{"compound": "amorphous oxide of Ga and Zn in the atomic ratio 1:1", "system": "O atom (bonded to 1 Ga and 2 Zn; 2.84 Å from the defect) at an O vacancy (charge 0; the missing O was bonded to 1 Ga and 3 Zn; nearest metals Zn at 1.6 Å, Ga at 1.6 Å, Zn at 1.8 Å, Ga at 3.0 Å and Zn at 3.0 Å)", "method": "HSE06 on r2SCAN geometries", "remark": "such values missed their lab check; a learned potential made the glass", "¹⁷O quadrupolar coupling constant C_Q [MHz]": 5.15}